First-principles data

evGW@r2SCAN predicts that Ag$_3$GeF$_7$ [R3m, #160] (under uniaxial strain of +3% in the [11$\bar{2}$0] direction, other dimensions fixed) has a calculated minimum direct band gap of 4.449 eV.

DFT-r2SCAN predicts that Ti$_8$AgPdZn$_2$ [I4/mmm, #139] ([001] axis strained uniaxially by -1%) has an a-axis lattice constant of 4.250 Å, a cell parameter along the c axis of 21.60 Å, a mass per unit volume of 6.195 g/cc, a mean nearest-neighbour distance of 2.770 Å, a shortest bond length from Ag to its first coordination sphere of 2.822 Å and a largest Ag–ligand distance in the first coordination shell of 3.005 Å.

PET-OMat-S (machine-learned potential) gives Nb2MoAl12 [Cm] a formation energy from the elements of -0.2 eV/atom.

DFT-r2SCAN predicts that PtSiGe [P4/nmm, #129] has a DOS near E$_F$ (about ±0.4 eV) of 0.298 states/eV per atom.

RPA@r2SCAN predicts that Au$_2$SnSb [P4/mmm, #123] has a total-energy difference E − E(ordered R$\bar{3}$m) of -6.672 meV/atom.

DFT-HSE06 gives WMo$_2$Se$_6$ [P$\bar{6}$m2, #187] a calculated minimum direct band gap of 1.698 eV.

DFT-PBEsol predicts that Ge$_{13}$Sn$_3$ [R3m, #160] has a DOS near E$_F$ (about ±0.4 eV) of 0.076 states/eV per atom.

SevenNet-l3i5 (machine-learned potential) gives TiW$_2$AlC$_2$ [P6$_3$/mmc, #194] a lowest ω$_{opt}$(Γ) (< 0 if imaginary) of 34.94 cm⁻¹.

DFT-PBEsol gives In$_2$B$_3$N$_5$ [I$\bar{4}$m2, #119] (under 4 GPa pressure) an average electron effective mass of 0.19 m₀.

DFT-r2SCAN predicts that Hg$_2$Zn$_3$Te$_5$ [I$\bar{4}$m2, #119] ((001)-plane biaxial strain: +1.5%) has an a-axis lattice constant of 4.503 Å, a cell parameter along the c axis of 31.14 Å, a mass per unit volume of 6.497 g/cc, a mean nearest-neighbour distance of 2.722 Å, a shortest bond length from Te to its first coordination sphere of 2.673 Å and a largest Te–ligand distance in the first coordination shell of 2.834 Å.

SCAN gives SnSiO$_4$ [Cc, #9] an average electron effective mass of 0.51 m₀.

DD-r2SCANH gives C$_4$H$_{12}$CdI$_2$N$_4$O$_4$ [Fdd2, #43] a calculated minimum direct band gap of 6.545 eV.